Computed values

In1 Li5 Sn1 (R3m); r²SCAN; bulk modulus: 30 GPa
In1 N2 Zr4 (Cmcm), hydrogen at an interstitial site (H<sub>i</sub>); r²SCAN; binding energy of one added H atom: 0.72 eV; volume that one added H atom takes up: 1.2 Å³; change of the cell's net moment with one H atom added: 0.00 μB
B2 Ca1 Hf1 O6 (R-3); HSE; calculated least direct gap: 6.99 eV; calculated band gap with spin-orbit coupling: 6.98 eV
N4 Sc1 Ti3 (R-3m); r²SCAN; mean linear thermal expansion at 300 K in the full quasi-harmonic approximation by r2SCAN: 7.6 10⁻⁶/K; share of the positive part of the expansion at 300 K that modes with a negative Grüneisen parameter cancel, by r2SCAN: 0.00 %
Mg2ZnSe2S (Cmc21); r2SCAN+rVV10; flatness of the equilibrium shape: 1.04; share of the equilibrium shape on its main form of face: 23 %; mean surface energy of the equilibrium shape: 0.66 J/m²; formation energy of a 5 nm particle: -1.161 eV per atom
Ca1 Mg8 S24 Zn15 (P1); r²SCAN; shear modulus: 26 GPa; Young's modulus: 69 GPa
Ho4 S4 Te3 (C2/m); HSE (remark: 4f levels left out); calculated least direct gap: 2.06 eV
Cd1 Mg1 Se2 (I-42d); r2SCAN+rVV10; shear modulus: 16 GPa; Young's modulus: 43 GPa